Computed values

crystal	symmetry	system	functional	cell volume per atom [Å³ per atom]
Al3P2As	P-3m1	+2% biaxial strain in the (0001) plane	PBEsol	17.0